Computed values

Compound  Space group  System  Theory  Remark  Result
ScNbO4  P-4m2  at 10 GPa  LAK  -  volume 10 Å³/atom
Si₅C₃  Cm, monoclinic  sheared by +0.75% between the [001] and [010] axes  PBEsol  -  density of states within about 0.2 eV of the Fermi level 0.109 states/eV per atom; energy relative to the unstrained cell 0.254 meV/atom; shear stress 0.856 GPa
Au5Ag6Al3  P3m1  -  PBE  doubtful: it includes the strain energy of another functional's geometry  energy of formation -0.1 eV/atom
NaCrSn2O6  C2/c  -  r2SCAN  -  net moment 0.3 μB/atom
ordered Sn₀.₁₂₅Si₀.₃₇₅Ge₀.₅  Amm2, orthorhombic  (010) biaxial strain, ε = -1%  PBEsol  -  volume 23 Å³/atom
Gd₂Ir₅NiC₂  P4/mbm, tetragonal  -  PBE+U  -  net moment 1.4 μB/atom
Ga₅AlN₂P₄  Cm, monoclinic  -2% [010] uniaxial strain  MACE-MPA-0 (machine-learned potential)  -  volume 17 Å³/atom
ordered Ga₁.₅Al₀.₅O₃  R3, rhombohedral  +2% (0001) biaxial strain, out-of-plane dimension fixed  LDA  -  hole mass (harmonic mean over directions) 1.538 m_e; energy relative to the unstrained cell 13.37 meV/atom; mean in-plane stress, positive in tension 11.09 GPa